V_O–2F complex near the interface of a-La2O3 on a-SiO2 (1.8 Å into the a-La2O3 from interface 1) was studied in HSE (remark: one site in one model; the defect moves or rebonds away from this site; a lower structure may be missing; includes a wider rearrangement of the stack; not checked against measurements), where its −ΔE for the capture of 2 free F atoms, with q = +2 before and after capture equals 8.64 eV, its −ΔE for the capture of 2 free F atoms, E_F at the VBM of a-La2O3 equals 8.64 eV and its E_bind(2 F) referenced to free atoms, positive for binding, at E_F = midgap of a-La2O3 equals 10.04 eV.
an N vacancy with added 2 F near the interface of pseudomorphic Al0.25Ga0.75N on GaN(0001) (1.0 Å into the Al0.25Ga0.75N from interface 1, the Ga face, (0001), of GaN against Al0.25Ga0.75N) was studied in r²SCAN (remark: one site in one model; not checked against measurements), where its −ΔE for the capture of 2 free F atoms, with q = +1 before and after capture equals 8.56 eV, its dissociation energy into 2 free F atoms, Fermi level at the VBM of GaN equals 8.56 eV, its energy released on binding 2 free F atoms, E_F at mid-gap of GaN equals 8.56 eV and its E_b relative to 2 isolated F atoms (E_b > 0 if bound), E_F at the conduction band minimum of GaN equals 8.56 eV.
Within r²SCAN, an N vacancy decorated with 2 F atoms in the interfacial region of Si3N4 on the polar faces of GaN (interface 2, GaN (000-1) (N face)/amorphous Si3N4, d = 1.4 Å into the Si3N4) (remark: one site in one model; not checked against measurements) is found to have a −ΔE for the capture of 2 free F atoms, with q = +1 before and after capture of 9.64 eV, a −ΔE for the capture of 2 free F atoms, with q = 0 before and after capture of 9.79 eV, a −ΔE for the capture of 2 free F atoms, with q = -1 before and after capture of 10.55 eV, a dissociation energy into 2 free F atoms, Fermi level at the VBM of GaN of 9.76 eV, an energy released on binding 2 free F atoms, E_F at mid-gap of GaN of 9.64 eV and an E_b relative to 2 isolated F atoms (E_b > 0 if bound), E_F at the conduction band minimum of GaN of 10.55 eV.
an O vacancy with added 2 F near the interface of amorphous Al2O3 on SnO(001) (1.1 Å into the a-Al2O3 from interface 1) was studied in HSE06+D3(BJ) (remark: one site in one model; not checked against measurements), where its −ΔE for the capture of 2 free F atoms, with q = 0 before and after capture equals 12.36 eV, its dissociation energy into 2 free F atoms, Fermi level at the VBM of SnO equals 12.36 eV, its energy released on binding 2 free F atoms, E_F at mid-gap of SnO equals 12.36 eV and its E_b relative to 2 isolated F atoms (E_b > 0 if bound), E_F at the conduction band minimum of SnO equals 12.36 eV.
Within HISS, a regular As-As bond with added 2 F near the interface of Al2O3 on As-terminated In0.5Ga0.5As(001) (1.2 Å into the In0.5Ga0.5As from interface 1, the upper As-terminated (001) face of In0.5Ga0.5As against Al2O3) (remark: one site in one model; the passivant doesn't stay bonded at the defect; the defect moves or rebonds away from this site; includes a wider rearrangement of the stack; not checked against measurements) is found to have a −ΔE for the capture of 2 free F atoms, with q = 0 before and after capture of 9.90 eV, a dissociation energy into 2 free F atoms, Fermi level at the VBM of In0.5Ga0.5As of 9.83 eV, an energy released on binding 2 free F atoms, E_F at mid-gap of In0.5Ga0.5As of 9.90 eV and an E_b relative to 2 isolated F atoms (E_b > 0 if bound), E_F at the conduction band minimum of In0.5Ga0.5As of 9.90 eV.
Within HISS, V_O + 2 F near the m-HfO2(001)/a-SiO2 interface (distance to interface 2 = 0.5 Å, in m-HfO2) (remark: one site in one model; includes a wider rearrangement of the stack; not checked against measurements) is found to have a −ΔE for the capture of 2 free F atoms, with q = 0 before and after capture of 12.85 eV, a binding energy (positive if bound) relative to 2 free F atoms (Fermi level at the VBM of monoclinic HfO2) of 5.08 eV, a binding energy (positive if bound) relative to 2 free F atoms (Fermi level at mid-gap of monoclinic HfO2) of 11.60 eV and a binding energy (positive if bound) relative to 2 free F atoms (Fermi level at the CBM of monoclinic HfO2) of 12.19 eV.
Within HISS, an O vacancy with added 2 F near the interface of amorphous SiO2 on amorphous InGaZnO4 (0.3 Å into the amorphous SiO2 from interface 1) (remark: one site in one model; its depth differs with its charge; not checked against measurements) is found to have a −ΔE for the capture of 2 free F atoms, with q = 0 before and after capture of 10.04 eV and an energy released on binding 2 free F atoms, for E_F = E_CBM of amorphous InGaZnO4 of 10.04 eV.
an O vacancy with added 2 F near the interface of orthorhombic Hf0.5Zr0.5O2(100) on amorphous Al2O3 (0.0 Å into the amorphous Al2O3 from interface 1) was studied in r²SCAN (remark: one site in one model; a lower electronic state wasn't relaxed; not checked against measurements), where its −ΔE for the capture of 2 free F atoms, with q = -2 before and after capture equals 12.47 eV.
an O vacancy with added 2 F near the interface of SiO2 on Si(001) (model 2) (depth in Si = 0.8 Å, relative to interface 1) was studied in HISS (remark: one site in one model; not checked against measurements), where its −ΔE for the capture of 2 free F atoms, with q = 0 before and after capture equals 8.96 eV, its E_b relative to 2 isolated F atoms (E_b > 0 if bound), E_F at the valence band maximum of Si equals 8.96 eV, its dissociation energy into 2 free F atoms, Fermi level at midgap of Si equals 8.96 eV and its energy gained on binding 2 isolated fluorine atoms, Fermi level at the CBM of Si equals 8.96 eV.